Simulation summary

compound, symmetry, case, theory, remark, result
the gas-phase dissociation C6H5Br⁺ → Ph + Br⁺, -, parent molecule: bromobenzene, ωB97M-V//ωB97X-D3(BJ), not checked against measurements, dissociation energy at 0 K 6.34 eV
a 5-atom Ti cluster on α-cristobalite SiO2(101) with 4.9 single silanols per nm², -, unreacted with the surface, r2SCAN+rVV10, this method missed its lab check; may include a change of the surface itself; rests on an intact structure that is metastable against reacting with the surface; the flat form isn't level, energy of the heaped or upright form less the flat-lying form -0.68 eV
interstitial N in the Ta(110) subsurface, -, "N in its lowest-energy position at depths up to 2.15 Å, 1.6 atoms nm⁻²", r2SCAN+rVV10 on rescaled rev-vdW-DF2 geometries, the same calculation in rev-vdW-DF2 missed its lab check on pure metals, ΔE_abs for NH3(g) → N(abs) + 3/2 H2(g) (negative if exothermic) -1.69 eV; energy relative to the adsorbed state N* 0.64 eV
gas-phase dissociative electron attachment e⁻ + BCl2(dmae) → BCl(dmae) + Cl⁻, -, dmae: 2-dimethylaminoethoxo, B2GP-PLYP-D3(BJ)//ωB97X-D3(BJ), not checked against measurements, "E_th (thermochemical, 0 K) 1.59 eV"
gaseous SnF3(OH)⁻, -, "doublet, anion of: trifluoro(hydroxo)tin", ωB97X-D3(BJ), -, zero-point energy 0.494 eV; lowest harmonic vibrational wavenumber 96 cm-1; highest vibrational frequency in the harmonic approximation 3872 cm-1
amorphous phase of InGaZnO4 (3 K/ps quench), -, "O atom (of a hydroxyl; neighbours Ga at 1.95 Å (which has 5 O), In at 2.14 Å (6 O); H at 0.982 Å; 0.98 Å from the defect) at interstitial H (charge +1; as a hydroxyl; nearest metals Ga at 2.3 Å, Ga at 2.7 Å, In at 2.8 Å, Zn at 2.9 Å and In at 3.0 Å)", HSE06 on r2SCAN geometries, "such values missed their lab check; a learned potential made the glass; includes a lasting rearrangement of the glass; the sign means little, as η is near 1", C_Q(¹⁷O) 5.78 MHz; quadrupolar asymmetry parameter η_Q 0.94
gas-phase dissociation MoO(acac)2 → Mo(acac)2 + O, -, acac: acetylacetonato, B2GP-PLYP-D3(BJ)//ωB97X-D3(BJ), not checked against measurements, bond dissociation energy (BDE) at 0 K 6.25 eV
Al(dmap)(CH3) adsorbed on Cu(111), -, dmap: 1-dimethylamino-2-propoxide, rev-vdW-DF2, -, Al–N bond length in the adsorbate 2.14 Å; maximum C–N bond distance in the adsorbate 1.50 Å
reaction Ru(Cp)* → Ru(cyclo[CCHCHCHCH])* + H* on Ru(0001) precovered with 3.9 CN per nm², -, 1.02 nm² surface supercell, harmonic transition-state theory on rev-vdW-DF2, this method missed its lab check on clean surfaces' barriers, log10 k_fwd (s⁻¹) at 200 °C 4.7; log10 k_fwd (s⁻¹) at 300 °C 6.2; log10 k_fwd (s⁻¹) at 400 °C 7.2; base-10 logarithm of the per-site reverse rate constant in s⁻¹ at 300 °C and unit coverages 7.2
a 4-atom Sb cluster on monolayer WSe2, -, unreacted with the surface, rev-vdW-DF2, the same calculation in r2SCAN+rVV10 missed its lab check, energy of the heaped or upright form less the flat-lying form -1.68 eV
bare W(110) slab, -, "HfCl4 adsorbed on a full inhibitor layer of 1,2,4-triazole (bound by triazole → C2H3N3*; 2.7 per nm²), less one molecule per cell,, 1.48 nm² surface unit cell", transition-state theory on rev-vdW-DF2//r2SCAN+rVV10, not checked against measurements; with estimated vibrations, Arrhenius activation energy of molecular desorption at 250 °C 2.98 eV; common logarithm of k_des in s⁻¹ for the molecularly adsorbed species leaving intact at 150 °C -17.1; common logarithm of k_des in s⁻¹ for the molecularly adsorbed species leaving intact at 250 °C -10.4; common logarithm of k_des in s⁻¹ for the molecularly adsorbed species leaving intact at 350 °C -5.8
CpTiCl3* + AlH(CH3)2* → CpTiCl2* + AlH(CH3)2Cl* on the Al-terminated γ-TiAl(110) surface, -, -, RPBE//rev-vdW-DF2, this method puts whole depositions too far uphill; may include the slab's own magnetism; a bond is so stretched that an adsorbate may be little more than its pieces, ΔE_rxn (species adsorbed separately) -0.41 eV
Li2 Pd1, P6/mmm, -, r2SCAN + SOC, not checked against measurements; the phonons aren't converged; the lattice has imaginary phonons at 295 K in one or more functionals, "product of bulk resistivity and electron mean free path for current along a, with constant mean free path 20.4 ×10⁻¹⁶ Ω m²; (ρ₀λ)_c, constant mean free path 7.33 ×10⁻¹⁶ Ω m²; directionally averaged resistivity–mean free path product, constant-λ approximation 12.8 ×10⁻¹⁶ Ω m²"
CHCCCHCHC adsorbed on Rh(211), -, -, rev-vdW-DF2, this method missed its lab check, "E_f (vs. CH4(g), H2(g)) 5.87 eV"
a Si dangling bond (backed by three Si) near the interface of SiO2 on Si(001) (model 3), -, "0.8 Å into the Si from interface 2, total charge 0, reaction: Si• + H2 → Si-H + H", r²SCAN, "one path at one site in one model; the end was held apart, and is no minimum; a doubtful saddle; no saddle lies above both ends; only H's modes are counted; the same calculation in HSE06 missed its lab check", "zero-point energy contribution to the forward reaction barrier for hydrogen (¹H) -0.104 eV; zero-point energy contribution to the forward reaction barrier for deuterium -0.074 eV; ZPE correction to the reverse activation energy (H) 0.000 eV; ZPVE correction to the reverse reaction barrier with D 0.000 eV; ZPE correction to the reaction energy (H) -0.104 eV; zero-point energy correction to the reaction energy, with deuterium -0.074 eV"
"loss of one Cl atom from adsorbed IrCl(CO) to the Ir(111) surface, leaving Ir(CO)* and Cl*", -, -, r2SCAN+rVV10//rev-vdW-DF2, this method puts whole depositions too far uphill, ΔE_rxn (species adsorbed separately) 0.50 eV
clean TiN (100) facet, -, "inhibitor layer of butyl(dimethylamino)dimethylsilane (bound by SiMe2(nBu)(NMe2) → SiC8H20N* + ½ H2), A = 1.78 nm², θ = 0.6 molecules nm⁻²", r2SCAN+rVV10, this layer may not form, fraction of the surface shadowed by the molecules' van der Waals spheres 0.33; diameter of the largest opening between the molecules 7.8 Å; mean z_top of the molecules above the surface 5.5 Å
"aqueous conversion of [Cu(C7H6N2)(H2O)2]⁺ (distorted T-shaped, singlet, ligand bound by 1 ring N, protonated at ring N) to [Cu(C7H6N2)(H2O)3]⁺ (tetrahedral, singlet, ligand bound by 1 ring N, protonated at ring N)", -, "balanced by liquid water; ligand, in any protonation state: benzimidazole", PBE0-D3(BJ)/SMD//B3LYP-D4 with no outer waters, not checked against measurements, standard Gibbs free energy change at 25 °C 15.7 kJ/mol
gas-phase reaction Al(acnac)3 → Al(acnac)2 + acnac, -, acnac: 4-methylamino-3-penten-2-onato, PBE0-D3(BJ), -, d(Al-N) to the leaving ligand in the reactant 2.019 Å; d(Al-O) to the leaving ligand in the reactant 1.886 Å; total Wiberg-Mayer bond order to the dissociating ligand 0.86; total Bader charge of the departing ligand in the reactant complex -0.86 e; vertical electronic dissociation energy (unrelaxed fragments) 581 kJ/mol
the gas-phase ligand exchange NiCp2 + AlCl3 → NiCpCl + AlCpCl2, -, -, ωB97M-V//ωB97X-D3(BJ), not checked against measurements, ΔH_rxn at 298 K 59.1 kJ/mol; Gibbs free energy change for the reaction at 100 °C and 1 bar 48.3 kJ/mol; Gibbs free energy change for the reaction at 200 °C and 1 bar 45.9 kJ/mol; Gibbs free energy change for the reaction at 300 °C and 1 bar 43.6 kJ/mol; Gibbs free energy change for the reaction at 400 °C and 1 bar 41.4 kJ/mol
"bare cubic TaN(100), distorted", -, "C atom (bonded to 3 H and Si; one of 4 alike) of intact adsorbed SiMe3(NHSiMe3), coverage 0.65 per nm²", PBEsol ΔSCF on r2SCAN+rVV10 geometries, "its lab check passed, but had no case like this; the thin slab distorts; the surface is metastable, as it has a lower form; the slab is probably too thin, so it may be 0.4 eV off; at best metastable, as a reacted form is lower; the hole is probably overscreened in this small cell", "binding energy of the C 1s photoemission line (zero at the Fermi level, calibrated using one measured line) 285.75 eV"
180° ferroelectric domain wall parallel to (110) in the polar orthorhombic (Pca2_1) phase of ZrO2, -, "a twin that exchanges a and b, by the operation (b,-a,-c)", LDA on r2SCAN+rVV10 geometries, not checked against measurements; the cell's two walls differ, DW energy 514.6 mJ/m²; barrier to translate the whole wall by one step with each O remaining in its original cation tetrahedron 19.0 mJ/m²
As-doped wurtzite GaN (8.33% anion substitution), -, "fully relaxed Ga48N44As4 supercell, single-domain", r²SCAN, not checked against measurements, "piezoelectric tensor element e33 0.69 C m⁻²; piezoelectric tensor element e31 -0.31 C m⁻²; piezoelectric tensor element e15 -0.22 C m⁻²; e31,eff of a substrate-clamped thin film -0.47 C m⁻²"
gas-phase dissociative electron attachment e⁻ + ZnMe(NSi2H6) → Zn(NSi2H6)⁻ + CH3, -, -, ωB97M-V//ωB97X-D3(BJ), not checked against measurements, "E_th (thermochemical, 0 K) 1.16 eV"